Simulation summary

1. diamond cubic Si, interstitial chlorine neighboring a substitutional sulfur impurity, charge 0, spin 1/2, about Cs symmetry, nucleus: Si with 3 Si at 2.30 to 2.31 Å, with the most spin: PBEsol on HSE06 geometries (remark: the isotropic part lacks core polarization) isotropic ²⁹Si hyperfine coupling a -54.1 MHz, axial ²⁹Si hyperfine coupling b (A∥ = a + 2b) -35.9 MHz